Computed values

an O vacancy with added S near the interface of amorphous SiO2 on amorphous InGaZnO4, 3.3 Å into the amorphous InGaZnO4 from interface 1 / HSE06 (remark: one site in one model; the passivant doesn't stay bonded at the defect) / net spin moment (charge state +5): 1 μB / length of the S atom's shortest bond, to O (charge state +5): 1.515 Å / intrinsic atomic orbital (IAO) charge of the S atom (charge state +5): 1.29 e / largest Hirshfeld spin of one atom, on S (charge state +5): 0.57 μB
a-InZnO (In:Zn = 2:1), In atom (bonded to 5 O; 3.85 Å from the defect) at an O vacancy with one H 3.3 Å away (charge -1; as H on metal; the missing O was bonded to 3 In and 1 Zn; the metals nearest to the vacant site are In at 1.8 Å, In at 1.9 Å, In at 2.0 Å, In at 3.4 Å and In at 3.5 Å) / r2SCAN (remark: such values missed their lab check, which had only other elements; a learned potential made the glass; metals trap two of the electrons, and in HSE06 such forms are almost never as stable as charge +1) / quadrupole coupling C_Q of ¹¹⁵In: 182 MHz / field-gradient asymmetry η: 0.41
wurtzite gallium(III) nitride (P6₃mc), Al_Ga–Sc_Ga center, q = 0 / r2SCAN (remark: such values missed their lab check) / initial-state N 1s binding-energy shift from the perfect crystal (one atom 1.2 Å from the defect's centre): -0.66 eV / initial-state N 1s binding-energy shift from the perfect crystal (one atom 2.0 Å from the defect's centre): -0.06 eV / initial-state N 1s binding-energy shift from the perfect crystal (mean over 2 atoms 2.6 Å from the defect's centre): -0.45 eV / initial-state N 1s binding-energy shift from the perfect crystal (mean over 2 atoms 3.0 Å from the defect's centre): -0.21 eV / initial-state N 1s binding-energy shift from the perfect crystal (one atom 3.5 Å from the defect's centre): -0.39 eV
diffusion of the interstitial N along the Σ5 (310)[001] symmetric tilt grain boundary in fluorite NiSi2 / PBEsol (remark: not checked against measurements) / segregation energy from the same defect in bulk NiSi2 (negative if bound): -1.76 eV
clean Cu(111), intact adsorbed HI, θ = 1.14 nm⁻² / r2SCAN on r2SCAN+rVV10 geometries (remark: at best metastable, as a reacted form is lower) / work function with the adsorbate: 4.20 eV
wurtzite Al₀.₆₇Sc₀.₃₃N(0001) film sandwiched between two Mo(110) electrodes under short-circuit boundary conditions, 8 cation planes thick, ordered alloy with zigzag chains of the rarer cation, bcc Mo strained to fit the film, abrupt single-domain model, with W in place of the metal of the electrode's first plane at its top interface, polarized away from the top interface, at the interface that the polarization points away from / r2SCAN+rVV10 (remark: not checked against measurements) / areal density of contacts from the film's N to the electrode's W: 18.1 per nm² / shortest length of contacts from the film's N to the electrode's W: 2.05 Å / mean length of contacts from the film's N to the electrode's W: 2.32 Å / areal density of contacts from the film's Al to the electrode's W: 18.1 per nm² / shortest length of contacts from the film's Al to the electrode's W: 2.68 Å / mean length of contacts from the film's Al to the electrode's W: 3.05 Å
hydroxylated α-Al₂O₃(0001) surface with 15.3 bridging OH groups per nm², band of the bend of OH bonded to two Al (mixed with the rock of CH3 bonded to Al; the 4th highest in wavenumber of 4 such; one mode per cell) at the reacting site after the step O-SiMe3* + AlMe3 → O-AlMe2* + SiMe4 (earlier: SiMe3(NMe2) binds at O-H and loses NMe2 as HNMe2), A_cell = 1.4 nm² / PBEsol (remark: not checked against measurements; the product may have lower forms; less sure, as it couples to atoms that were held; rough, from few k-points) / infrared intensity (per cell, summed over both in-plane directions): 330 km/mol
4H-SiC (P63mc), C on Si's site next to vanadium (V, which isn't a vacancy) on Si's site, 4H polytype, charge +1, Cs symmetry, local vibrational mode: the 6th highest of 6 found about its light atoms, mainly a stretch of C-C, in a phonon gap / r2SCAN (remark: the defect has a further local mode, which wasn't calculated) / share of the mode's kinetic energy (on a C 1.67 Å from the defect's C, the higher in share of 2 such): 0.39 / share of the mode's kinetic energy (on the defect's C): 0.27 / share of the mode's kinetic energy (on a C 1.66 Å from the defect's C): 0.07 / share of the mode's kinetic energy (on a C 1.68 Å from the defect's C): 0.03 / share of the mode's kinetic energy (on a C 1.67 Å from the defect's C, the lower in share of 2 such): 0.02 / angle of the motion from the c axis (for the defect's C): 8 degrees
the reaction Al(CH3)3* → Al(CH3)2* + CH3* on Al/Ir-terminated IrAl(110) precovered with 2.9 PF3 per nm², 1.02 nm² cell / harmonic transition-state theory on optB88-vdW//rev-vdW-DF2 (remark: the same calculation in rev-vdW-DF2 missed its lab check on clean surfaces' barriers; no saddle, as the path falls straight to the products) / log10 of the reaction probability per collision from the gas (300 °C, if the layer doesn't block it): 0.0
zinc-blende BP (F-43m), Ir on B's site / G0W0 from r2SCAN + r2SCAN relaxation energies (remark: spin-orbit coupling matters here, and is left out; less sure for a partly filled d or f shell; a charge may not be stable; not converged with the cell's size; not checked against measurements) / transition level above valence band (0/-1): 1.90 eV
SiH₂I₂(ads) → SiH₂I(ads) + I(ads) on C54 TiSi₂(111) (Si termination, N(CH₃)₂ precoverage 3.7 nm⁻²), lateral cell area: 1.36 nm² / rev-vdW-DF2 (remark: the layer rearranges into a higher form than its reference, and a lower one may exist) / I-Si distance in the transition state (breaking bond): 2.61 Å / magnitude of the transition state's imaginary frequency (rigid slab): 43 cm-1 / net Bader charge on the adsorbate in the transition state: -0.26 e / zero-point correction to the forward barrier: -0.04 eV
B-La codoped zincblende AlN with 12.5% and 12.5% of the cations replaced, respectively, stress-free, Al₃₆B₆La₆N₄₈ SQS supercell, one configuration / LDA (remark: the same calculation in HSE06 missed its lab check) / theoretical band gap (counting any defect levels): 2.09 eV
C (Fd-3m), N on C's site next to O on C's site, charge 0, spin 1/2, about Cs symmetry, nucleus: C with 3 C at 1.47 to 1.49 Å, with the most spin / DD-PBE0 on HSE06 geometries / isotropic ¹³C hyperfine coupling a: 164 MHz / axial ¹³C hyperfine coupling b (A∥ = a + 2b): 76.1 MHz / net spin on the atom (in its Voronoi cell): 0.639 electrons
hafnium orthosilicate (HfSiO₄) (I4₁/amd), point defect Si_Hf, μ_tot(q = +1) = 1 μB, μ_tot(q = 0) = 0 μB / DD-r2SCAN (remark: the same atoms are lower as another defect; such values missed their lab check) / relaxation energy (charge +1, from the geometry of charge 0): 1.11 eV / Huang Rhys factor (charge +1, from the geometry of charge 0): 28 / effective phonon energy (charge +1, along the +1/0 configuration coordinate): 32 meV / relaxation energy (charge 0, from the geometry of charge +1): 1.47 eV / Huang Rhys factor (charge 0, from the geometry of charge +1): 34 / effective phonon energy (charge 0, along the +1/0 configuration coordinate): 38 meV
short-circuited RhAl(001)/Ga₀.₆₇Sc₀.₃₃N(0001)/RhAl(001) capacitor with a wurtzite film and Rh-terminated electrodes, 8-cation-plane alloy film, zigzag-chain minority-cation order, CsCl-type RhAl strained to match, abrupt contacts, single-domain state / RPBE on r2SCAN+rVV10 geometries (remark: the same calculation in HSE06 missed its lab check) / electron barrier (interface that the polarization points away from): 2.05 eV / electron barrier (interface that the polarization points toward): 1.58 eV / hole barrier (interface that the polarization points away from): 1.11 eV / hole barrier (interface that the polarization points toward): 1.58 eV
niobium trialuminide (NbAl₃) (I4/mmm), migration of the helium interstitial, [001] direction, where diffusivity is lowest / PBEsol + harmonic transition-state theory on rescaled r2SCAN geometries and vibrations (remark: not checked against measurements; one hop wasn't confirmed by a DFT saddle, so a barrier may be higher; most of the impurity would be trapped at vacancies, so a measured diffusivity would be lower) / log10 of the diffusivity in m²/s (100 °C): -21.7 / log10 of the diffusivity in m²/s (400 °C): -14.4 / log10 of the diffusivity in m²/s (800 °C): -11.0 / activation energy of diffusion (Arrhenius slope at 400 °C): 1.20 eV / log10 of the diffusion prefactor D0 in m²/s (400 °C): -5.4